Crystal & Functional & Remark & Result \\
\hline
amorphous In38Ga35Sn27 oxide & r²SCAN+rVV10 & a learned potential made the glass & mass density ρm 6.320 g/cm3; Young's modulus (Y) 112 GPa; mean coordination of the cations 5.33; average bond distance 2.052 Å; energy of formation -1.85 eV per atom \\
a-(Bi2O3)0.333(ZrO2)0.667 & r²SCAN+rVV10 & a learned potential made the glass & mass density ρm 7.078 g/cm3; Young's modulus (Y) 79.4 GPa; mean coordination of the cations 5.80; average bond distance 2.197 Å; energy of formation -2.57 eV per atom \\
a-(Al2O3)0.51(Ta2O5)0.49 & r²SCAN+rVV10 & a learned potential made the glass & mass density ρm 5.837 g/cm3; Young's modulus (Y) 108 GPa; mean coordination of the cations 5.09; average bond distance 1.893 Å; energy of formation -3.09 eV per atom \\
a-(Al2O3)0.307(HfO2)0.261(ZrO2)0.248(SiO2)0.183 & r²SCAN+rVV10 & a learned potential made the glass & mass density ρm 5.030 g/cm3; Young's modulus (Y) 140 GPa; mean coordination of the cations 5.29; average bond distance 1.943 Å; energy of formation -3.36 eV per atom \\
a-Hf0.5La0.39Si0.11O0.775N0.687 & r²SCAN & a learned potential made the glass & low-frequency dielectric constant 23.4 \\
amorphous Si39N34H27 at 2.230 g/cm³ & r²SCAN+rVV10 & a learned potential made the glass & Young's modulus (Y) 103 GPa; average bond distance 1.815 Å; energy of formation -0.611 eV per atom; hydrostatic stress (compression positive) 0.11 GPa \\
a-Al0.74Sc0.19Zr0.07O0.8N0.49 & r²SCAN & a learned potential made the glass & low-frequency dielectric constant 12.9 \\
amorphous B41Mg24Si21P14 oxide & r²SCAN & a learned potential made the glass & low-frequency dielectric constant 5.10 \\
a-Ge20S80 (at.%) & r²SCAN with HSE06's shift & a learned potential made the glass & n (λ = 1550 nm) 2.061 \\
amorphous Zr10Te90 oxide & r²SCAN+rVV10 & a learned potential made the glass & mass density ρm 5.533 g/cm3; Young's modulus (Y) 47.9 GPa; mean coordination of the cations 4.33; average bond distance 1.991 Å; energy of formation -1.34 eV per atom \\
a-Al0.53Mg0.47O1.102N0.109 & r²SCAN+rVV10 & a learned potential made the glass & mass density ρm 2.962 g/cm3; Young's modulus (Y) 132 GPa; mean coordination of the cations 4.42; average bond distance 1.913 Å; energy of formation -2.89 eV per atom \\
amorphous As33Sb16Se51 & r²SCAN & a learned potential made the glass & low-frequency dielectric constant 18.3 \\